First-principles data

Task: estimate the binary-encounter-Bethe (BEB) theory on G0W0 levels//ωB97X-D3(BJ) result for gaseous Si(OMe)(OEt) (name: ethoxo(methoxo)silicon) (remark: not checked against measurements).
Answer: σ_ion (total, electron impact, 70 eV) 15.4 Å², σ_ion (total, electron impact, 100 eV) 15.1 Å², σ_ion (total, electron impact, 200 eV) 12.2 Å², σ_ion (total, electron impact, 500 eV) 7.21 Å² and σ_ion (total, electron impact, 1000 eV) 4.38 Å²

Q: What does PBEsol ΔSCF on HSE06 geometries give for a Si atom (bonded to 4 C at 1.86 to 1.95 Å; 2.5 Å from the defect's centre; 0.7 Å into the 4H-SiC from the interface at the Si face (0001) of 4H-SiC) at interstitial H (charge 0; spin moment 1 μB; 1.1 Å into the amorphous SiO2 from the interface at the Si face (0001) of 4H-SiC) in a stack of nitrided SiO2 on the 4H-SiC{0001} faces (remark: atoms' shifts narrowly missed their lab check; one small model of the interface; the mean of any spin-split line; the frozen core made Si's shifts 12% too large in test molecules)?
A: The E_B(Si 2p, with defect) − E_B(Si 2p, same atom without defect) is -0.07 eV.

Q: What does TASK on r2SCAN geometries give for O-site-doped InGaZnO4 (R3m, F/(F + O) = 1 at.%, N_F = 4.9×10²⁰ cm⁻³) (separate Ga and Zn layers, neutral dopants (periodic supercell), site neighbored by 1 Ga and 3 Zn, pristine r2SCAN lattice, site symmetry 3m, spin-orbit coupling excluded) (remark: not checked against measurements)?
A: The calculated bandgap of the undoped material is 2.669 eV.

Q: What does rev-vdW-DF2 give for the reaction 5 Ta(CH3)3Cl2(g) + 7/2 H2(g) + 6 NH3(g) → Ta5N6(s) + 15 CH4(g) + 10 HCl(g) (remark: this method missed its lab check, putting depositions too far uphill)?
A: The reaction energy (electronic) is -13.37 eV, the ΔG_rxn (200 °C, each gas at 1 bar) is -18.41 eV, the ΔG_rxn (300 °C, each gas at 1 bar) is -19.33 eV and the ΔG_rxn (400 °C, each gas at 1 bar) is -20.21 eV.